Calculated properties

AuIn₂Pd₂ in #156 by PET-OMat-S (machine-learned potential) → elastic stiffness coefficient c44 14.85 GPa, ν_VRH 0.392, vL (polycrystal) 3.392 km s⁻¹, polycrystalline transverse sound velocity 1.429 km s⁻¹, elastic Debye temperature θD 177.2 K
BaCd2AgZn in I4mm by SevenNet-l3i5 (machine-learned potential) → compression modulus 38 GPa